{"formula": "Mg3CdZn4O8", "sg": "Pm", "case": "at 3 GPa", "xc": "PET-OMAD-S+D3(BJ) (machine-learned potential)", "volume [Å³ per atom]": 11.8}
{"formula": "In3GaP3Sb", "sg": "Pm", "xc": "GGA-PBEsol", "elastic Debye temperature [K]": 274.7}
{"formula": "InScO3", "sg": "I4/mcm", "xc": "GGA-PBEsol", "energy of formation [eV per atom]": -2.07}
{"formula": "Sc2SeTe2", "case": "2D form", "xc": "GGA-PBE", "lowest optical phonon at the zone centre (negative if imaginary) [cm⁻¹]": 49.56}
{"formula": "Al3Sc4N7", "sg": "C2/m", "xc": "HSE", "computed band gap [eV]": 1.40}
{"formula": "InCaRbP2", "sg": "P-4m2", "case": "-1.2% (001) biaxial strain", "xc": "MACE-MPA-0 (machine-learned potential)", "lowest optical phonon at the zone centre (negative if imaginary) [cm⁻¹]": 44.10}
{"formula": "AlGa2Sb3", "sg": "P3m1", "xc": "r²SCAN", "volume [Å³ per atom]": 29.0}
{"formula": "Ga4AlP5", "sg": "Cm", "xc": "SevenNet-0 (machine-learned potential)", "remark": "without LO-TO splitting", "top optical phonon [cm⁻¹]": 378}